Simulation summary

| Crystal | Symmetry | System | Method | Remark | Result |
|---|---|---|---|---|---|
| Co3In2O8 | C2/m, no. 12 | (001)-oriented surface | DFT (r2SCAN) | - | surface energy γ 1.50 J/m² |
| ZrOsP | Pnma | - | DFT (r2SCAN) | - | theoretical density 11.25 g/cm³; formation energy ΔEcp relative to the most competing phases 11 meV/atom; cohesive energy of the solid 6.76 eV/atom; D(EF) 0.53 per eV per atom |
| PrIrBr | P-3m1, no. 164 | orbitals: Br Ir Pr | r²SCAN+rVV10 | 4f levels left out | calculated isolated monolayer bandgap 0.00 eV |
| RbSb2Se4 | P-1 | - | hybrid DFT (HSE06) | - | calculated VBM–CBM gap 1.60 eV |
| CsSb2O4(PO4) | C2/m, no. 12 | neutral vacant Sb site (VSb) | r²SCAN+rVV10 | - | change in total cell magnetization due to one vacancy 1 μB |
| Li14MgAu | Amm2, no. 38 | - | r²SCAN+rVV10 | - | atomic volume 19.1 Å³ per atom |
| Cu8Ge3 | R-3c, no. 167 | - | r²SCAN+rVV10 | - | theoretical density 8.74 g/cm³; formation energy ΔEcp relative to the most competing phases 46 meV/atom; cohesive energy of the solid 4.07 eV/atom; D(EF) 0.28 per eV per atom |
| Gd24BiGa7O48 | Cm | - | hybrid DFT (HSE06) | - | calculated energy gap including spin-orbit interaction 3.46 eV |
| Hf3Sn | I4/mmm, no. 139 | H interstitial (H_i) | DFT (r2SCAN) | - | single-atom hydrogen binding energy in the host 0.47 eV; relaxation volume of one H interstitial 0.5 Å3; Δμ_tot of the cell upon incorporation of a single H atom 0.00 μB |
| BiNb3O9 | P2_1/m, no. 11 | - | r²SCANh | - | atomic volume 12.8 Å³ per atom |
| BaHfN2 | P4/nmm | gap: HSE06, wavelength: 589, thickness: 500 | an independent-particle absorption spectrum (r²SCAN+rVV10, shifted to HSE06's gap) | - | calculated absorption onset offset E_onset − Eg 0.05 eV; index of refraction n for 589 nm light 2.72; birefringence Δn at 589 nm 0.067 |
| A15 Mo3Ge | Pm-3n, no. 223 | - | DFT (r2SCAN) | - | shear modulus of elasticity 128 GPa; Young's modulus (Y) 329 GPa |